DFT results

(211)-oriented Pt2HfIn surface (Fm-3m, no. 225)
functional: PBEsol
specific surface energy: 1.6 J m-2

CoAs (Pnma)
functional: r2SCAN
net spin moment: 0.2 Bohr magnetons per atom

(10-11)-oriented Nb2Mo7C6O2N2 surface (P6_3/mmc, no. 194)
functional: r2SCAN
remark: perhaps lowered by a distortion
specific surface energy: 3.7 J m-2

(0001)-oriented AgGa(CO3)2 surface (R-3, no. 148)
functional: r2SCAN+rVV10
specific surface energy: 0.6 J m-2

Cs2CuV2O8 (P2_1, no. 4), element: O
functional: r2SCAN+U
energy to create one oxygen vacancy on a crystal facet: 1.01 eV

NaYS2 (R-3m)
functional: r2SCAN
E_form: -2.1 eV atom⁻¹

Zr4Ni4SnGe3 (P-43m, no. 215)
functional: r2SCAN+rVV10
atomic volume: 17 Å3/atom

SrNi4Sb2 (I4/mcm, no. 140)
functional: r2SCAN
G: 38 GPa
modulus of elasticity in tension: 103 GPa

ScTaC (Imma), (011) surface
functional: r2SCAN
specific surface energy: 2.2 J m-2

EuRhGaGe (Pnma, no. 62)
functional: r2SCAN
remark: the magnetic order is undecided
maximum atomic magnetic moment μ_max: 6.74 Bohr magnetons
saturation magnetization: 0.00 T
unsigned degree of spin polarisation at E_F: 0.00 %
lowest energy among non-FM spin configurations, referenced to FM: -3 meV per magnetic atom

Rb2TlAs2Cl9 (P-3m1, no. 164), S(Cl)
functional: r2SCAN+rVV10
room-temperature linewidth of the acceptor emission band: 0.46 eV

AuCu3-type YIn3 (Pm-3m, no. 221), H(i)
functional: r2SCAN
H binding energy (one added atom): -0.67 eV
volume change on inserting one H atom: 6.3 Å³
difference in total cell magnetic moment (with minus without one interstitial H atom): 0.00 Bohr magnetons